crystal & system & theory & remark & result \\
\hline
NiCp2 adsorbed on bare Rh(111) & coverage 1.01 per nm², intact & rev-vdW-DF2 & the same calculation in r2SCAN+rVV10 missed its lab check; partly dissociated, with a bond stretched by over 18%; the clean slab may have lower forms & binding energy to the surface (negative if bound) -3.56 eV \\
gaseous AlMe3(NMe3)⁺ & doublet, cation of: trimethyl(trimethylamine)aluminium & ωB97X-D3(BJ) & - & Hirshfeld charge q(Al) 0.52 e; lowest Hirshfeld charge on a single methyl ligand -0.13 e; most positive Hirshfeld charge of an individual coordinated methyl group 0.24 e; Hirshfeld charge on the trimethylamine ligand 0.49 e; Hirshfeld spin density on Al 0.12; minimum Hirshfeld spin population on a single methyl ligand 0.04 \\
amorphous Ta2O5 & reaction Ta-O + H2O → Ta-OH + H-O of one molecule with one Ta-O bond, at one 2.07 Å bond picked as typical, with the attacked Ta bonded to 6 O, and the leaving O to 3 Ta at angles of 106° and 106° to the bond & r2SCAN+rVV10 & a learned potential made the glass; other bonds change too; the attacked bond doesn't fully break & ZPE correction to the TS energy (relative to the gas-phase molecule and the empty glass) 0.03 eV; zero-point contribution to the energy of reaction (referenced to the isolated molecule and pristine glass) 0.12 eV \\
ZrO2 in the tetragonal P42/nmc phase with 6.25% germanium substitution on the cation sublattice & Zr30Ge2O64 SQS supercell, one configuration, matched to the polar phase's (111) plane at -2% biaxial strain, own lowest-energy orientation & DFT (r2SCAN) & the same calculation in r2SCAN+rVV10 missed its lab check & relative energy (polar Pca2_1 film = 0) -40.7 meV per formula unit \\
cleavage of the CO–Cl bond in gas-phase ClCO & - & CCSD(T)//ωB97X-D3(BJ) & not checked against measurements & D_0 0.21 eV \\
C-doped polar orthorhombic Hf0.5Zr0.5O2 (Pca2₁) with C on 12.5% of cation sites & cell and ions relaxed to zero stress, single Hf14Zr14C4O64 SQS cell & r2SCAN+rVV10 & not checked against measurements; uncertain, as one strain is very soft & K_VRH 173 GPa; shear modulus (Voigt–Reuss–Hill average) 77 GPa \\
3-atom ruthenium cluster adsorbed on the (2×1)-reconstructed Si(100) surface passivated by one OH and one H per dimer, with all OH aligned on one side of the row & energetically lowest form found, including reactive binding to the surface & r2SCAN+rVV10 & an atom lies within the surface; it reacts with the surface, and a lower structure may well be missing & shortest intracluster Ru–Ru distance 2.85 Å; d_min to surface Si 2.26 Å; overall charge state of the cluster from Bader charge analysis -2.98 e; Σm_Hirshfeld over the cluster atoms (spin only) 0.0 Bohr magnetons; energy to detach the cluster from the support with its shape held frozen (positive if bound) 12.98 eV \\
a-InGaZnO4 at a low density of 4.75 g/cm³ & O atom (bonded to 1 Ga and 2 Zn; 3.21 Å from the defect) at interstitial H (charge +1; as a hydroxyl; nearest metals Zn at 2.3 Å, Zn at 2.4 Å, In at 2.6 Å, Zn at 2.7 Å and Ga at 2.9 Å) & DFT (r2SCAN) & such values missed their lab check; a learned potential made the glass; the sign means little, as η is near 1 & nuclear quadrupole coupling constant C_Q of ¹⁷O -4.87 MHz; electric-field-gradient (EFG) asymmetry η 0.95 \\